{"compound": "4H-SiC", "space_group": "P63mc", "system": "As on Si's site next to vanadium (V, which isn't a vacancy) on Si's site, 4H polytype, charge +1, spin 1/2, on the hexagonal site of Si and the quasi-cubic site of Si, about Cs symmetry, nucleus: Si with 4 C at 1.87 to 1.90 Å, 3.04 Å from the atom with the most spin", "method": "HSE06", "spin-up minus spin-down electron count in the atom's Voronoi cell [electrons]": 0.011, "site-projected net spin of s character (PAW sphere) [electrons]": 0.004, "p contribution to the site's PAW-sphere spin magnetisation [electrons]": 0.007}
{"compound": "m-hafnium oxide", "system": "substitutional fluorine on the oxygen site paired with substitutional scandium on the hafnium site, charge -1, spin 1/2, on the O site with 3 Hf at a mean 2.08 Å, about C1 symmetry, nucleus: Sc with 6 O at 2.05 to 2.31 Å and 1 F at 2.19 Å, part of the defect, 4.21 Å from the atom with the most spin", "method": "HSE06", "spin-up minus spin-down electron count in the atom's Voronoi cell [electrons]": 0.001, "d-projected spin magnetization within the atom's PAW sphere [electrons]": 0.001}